{"formula": "Mg2 Mn1 O6 Sn1", "sg": "R3", "case": "119Sn Mössbauer effect", "xc": "r²SCAN", "isomer shift (IS) at the Sn site relative to CaSnO3 or SnO2 [mm/s]": 0.19, "electric quadrupole splitting at the tin nucleus [mm/s]": -0.18, "EFG tensor eigenvalue Vzz for Sn [×10²¹ V/m²]": 2.18, "electric field gradient asymmetry η at the tin nucleus": 0.00}
{"formula": "As2 Hg1", "sg": "P-3m1", "xc": "r²SCAN+rVV10", "bulk elastic modulus [GPa]": 27}
{"formula": "TiCoAl", "sg": "P63/mmc", "xc": "r²SCAN", "3d-projected local density of states at the Fermi level per eV per titanium atom": 0.19, "3d-projected local density of states at the Fermi level per eV per cobalt atom": 0.12, "3p-projected local density of states at the Fermi level per eV per aluminum atom": 0.028}
{"formula": "B5 H2 K1 O9", "sg": "P21/c", "xc": "r²SCAN", "rigidity modulus [GPa]": 16.7, "elastic modulus [GPa]": 43.4, "Poisson's ratio": 0.30, "D_calc [g/cm3]": 2.13, "bulk modulus (K) [GPa]": 35.8, "AU": 5.0}
{"formula": "N5 O3 Sc8", "sg": "R-3m", "xc": "r²SCAN", "R at λ = 450 nm [%]": 6, "R at λ = 550 nm [%]": 20, "R at λ = 633 nm [%]": 68, "R at λ = 650 nm [%]": 71}
{"formula": "Co1 K3 O3", "sg": "P63/m", "xc": "r²SCAN+U", "mean Co spin magnetic moment including the spin polarization it induces [μ_B]": 4}
{"formula": "CaCo2BP", "sg": "I4mm", "xc": "r²SCAN", "3d-projected local density of states at the Fermi level per eV per calcium atom": 0.17, "3d-projected local density of states at the Fermi level per eV per cobalt atom": 0.43, "2p-projected local density of states at the Fermi level per eV per boron atom": 0.077, "3p-projected local density of states at the Fermi level per eV per phosphorus atom": 0.26}
{"formula": "In1 Pb2 S5 Y1", "sg": "Cmc21", "xc": "r²SCAN+rVV10", "calculated minimum direct band gap with spin-orbit coupling [eV]": 1.73}
{"formula": "Ca1 O4 Pd1 Sc1", "sg": "C2/c", "xc": "r²SCAN", "elastic stiffness C44 [GPa]": 48.8, "elastic stiffness C55 [GPa]": 83.4, "elastic stiffness C66 [GPa]": 59.9, "elastic stiffness C15 [GPa]": 15.1, "elastic stiffness C25 [GPa]": -17.0, "elastic stiffness C35 [GPa]": -0.5}
{"formula": "MgGaTe3", "sg": "P21/m", "xc": "r²SCAN+rVV10", "rigidity modulus [GPa]": 13.4, "elastic modulus [GPa]": 34.9, "Poisson's ratio": 0.30, "D_calc [g/cm3]": 5.01, "bulk modulus (K) [GPa]": 27.8, "AU": 0.78}
{"formula": "K2 O8 Pr1 Rb1 V2", "sg": "P-3m1", "xc": "r²SCAN", "effective mass of electrons [m_e]": 1.60}
{"formula": "B2 Fe1 Rh1 Ru4 Ti2", "sg": "P2/m", "xc": "r²SCAN", "ωp [eV]": 2.43, "vF,rms [×10⁵ m/s]": 2.74, "ρ·λ [×10⁻¹⁶ Ω m²]": 24.0, "lowest free-carrier plasma energy [eV]": 2.11, "max. plasma freq. [eV]": 2.84, "best-axis ρλ [×10⁻¹⁶ Ω m²]": 18.4}
{"formula": "Fe1 H6 U1", "sg": "C2/m", "xc": "r²SCAN", "effective electron mass m*e (∥ [10−1]) [m_e]": 2.0, "electron effective mass along b [m_e]": 9.8, "effective mass of electrons at an angle of 2° to [101] [m_e]": 11}
{"formula": "La2Al2Ge3", "sg": "C2/m", "xc": "r²SCAN", "R at λ = 450 nm [%]": 49, "R at λ = 550 nm [%]": 46, "R at λ = 633 nm [%]": 46, "R at λ = 650 nm [%]": 46}
{"formula": "Pd5 Pt1 Sc6", "sg": "Immm", "xc": "r²SCAN", "distance between the nearest scandium and platinum atoms [angstrom]": 2.83, "distance between the nearest scandium and palladium atoms [angstrom]": 2.84}
{"formula": "As2 Cu1 La2 O2 Ti1", "sg": "P-4m2", "xc": "r²SCAN", "abs(CQ) for Ti [MHz]": 0.664, "highest ν_NQR(Ti) [MHz]": 0.141, "EFG tensor eigenvalue Vzz for Cu [×10²¹ V/m²]": 1.50, "electric field gradient asymmetry η at the copper nucleus": 0.03, "abs(CQ) for Cu [MHz]": 7.96, "highest ν_NQR(Cu) [MHz]": 3.98}